First-principles data

PET-OMat-S (machine-learned potential) predicts that a Fe2Al(001) slab (I41/amd) (22.3 Å thick) has a surface energy γ of 1.64 J/m^2.
r²SCAN predicts that a CdHg4S2Se3(100) slab (I-4m2) (4.3 Å thick) has an ionization potential (IP) of 5.59 eV.
HSE12 predicts that a CaLa2Ru(100) slab (C2/m) (6.3 Å thick) (remark: doubtful: it includes the strain energy of another functional's geometry) has a surface energy γ of 0.39 J/m^2.
r²SCAN+SOC predicts that a neutral H interstitial in Y8CTe3S3 (R-3m) (30-atom cell, from the pure elements) (remark: doubtful: it includes the strain energy of another functional's geometry) has an energy of formation of -0.70 eV.
GGA-PBEsol predicts that Cu-site Mn (Mn_Cu) in TiCu2 (Fd-3m) (substituted fraction x = 1/16) (remark: doubtful) has a mean density of states in a window of roughly ±0.4 eV centred on EF of 1.039 states/eV per atom, a spin polarization near the Fermi level of 28.95 %, a net spin magnetic moment per cell of 9.703 μ_B and a maximum local spin moment of 2.248 μ_B.
HSE gives the (010) surface of Ag2Te2Se (C2/m) (8.2 Å film) (remark: doubtful: it includes the strain energy of another functional's geometry) a surface energy γ of 0.26 J/m^2.
GGA-PBEsol gives Se-site S (S_Se) (site 2 of 2) in MgSe (magnesium selenide) (Pmmn) (dopant: S, 8.33%) a calculated largest Eg near the Fermi energy of 2.488 eV and a calculated gap between the highest occupied and lowest unoccupied levels of 2.488 eV. As measured, undoped MgSe (zinc blende, F-43m) has a band gap of 4.05 eV (300 K).
GGA-PBEsol predicts that the (100) surface of ScRuPtSn (I-4m2) (10.7 Å film) has a surface energy γ of 1.77 J/m^2.